Simulation summary

| Compound | Symmetry | System | Method | Result |
|---|---|---|---|---|
| TiFeTe | F-43m | - | r2SCAN | hole effective mass (harmonic mean over directions) 1.154 m₀; Voigt–Reuss–Hill shear modulus 83.60 GPa; E_VRH 213.1 GPa; elastic stiffness constant C11 300.9 GPa; elastic stiffness constant C12 85.80 GPa |
| Mg3Cu3As4 | P-43m | +2% biaxial strain in the (001) plane | PET-OMat-S (machine-learned potential) | E(ε) − E(0) 3.714 meV atom⁻¹; mean in-plane stress σ∥ (positive = tensile) 1.472 GPa |
| CdHgZnS3 | P3m1 | - | PET-MAD-S 1.6 (machine-learned potential) | mean atomic volume 23.6 Å³/atom |
| MgGa2GeN4 | I-4, #82 | (110) plane strained biaxially by -1.5% | PBE0@PBE | theoretical direct band gap 3.982 eV |
| ordered Al0.5In0.5N | Pmma, #51 | - | rev-vdW-DF2 | mean atomic volume 17.0 Å³/atom |
| PbMg2SeTe2 | Cm, #8 | - | r2SCAN | theoretical VBM–CBM gap 1.50 eV |
| GaAl2B2As5 | Imm2 | -3% uniaxial strain along [100] | PBEsol | mean atomic volume 18.4 Å³/atom |
| SnWO5 | Pm | +1.2% uniaxial strain along [100] | PBE | E(ε) − E(0) 0.694 meV atom⁻¹; longitudinal stress in uniaxial tension (+) or compression (−) 1.382 GPa |